- hexagonal TaWS4 [P-6m2, no. 187], neutral S vacancy defect (next to 3 Ta), 24-atom simulation cell: rev-vdW-DF2 average nearest-neighbor outward relaxation at the defect site 0.151 Å, max. displacement of host atoms 0.319 Å
- Sn2PtS3Se3 [Cm], neutral Se-on-S antisite (site 2 of 3), 36-atom cell: r2SCAN+rVV10 average nearest-neighbor outward relaxation at the defect site 0.023 Å, max. displacement of host atoms 0.025 Å
- Cd4SSeTe2 [R3m], neutral Se vacancy, 32-atom cell: PBE average nearest-neighbor outward relaxation at the defect site -0.107 Å, max. displacement of host atoms 0.916 Å
- tetragonal strontium selenide [I4/mmm, no. 139], neutral Se vacancy defect, biaxially strained by +3% in the (001) plane, cell of 32 atoms: PBEsol average nearest-neighbor outward relaxation at the defect site 0.008 Å, max. displacement of host atoms 0.034 Å
- Sc2BiO4Cl [P4/mmm], neutral Bi vacancy, 32-atom cell: PBEsol average nearest-neighbor outward relaxation at the defect site 0.211 Å, max. displacement of host atoms 0.211 Å
- Na2TaNbO6 [C2], neutral Na vacancy (site 2 of 2), 30-atom cell: r²SCAN average nearest-neighbor outward relaxation at the defect site -0.032 Å, max. displacement of host atoms 0.436 Å
- trigonal GaBNSb [P3m1, no. 156], neutral Ga-on-Sb antisite defect, 36-atom simulation cell: PBEsol average nearest-neighbor outward relaxation at the defect site -0.065 Å, max. displacement of host atoms 0.223 Å
- Mg2ZnO3 [P-3m1], neutral O vacancy (next to 6 Mg), under +1.2% of biaxial strain in the (0001) plane ({111} on the underlying cubic axes), 24-atom cell: LDA average nearest-neighbor outward relaxation at the defect site 0.017 Å, max. displacement of host atoms 0.017 Å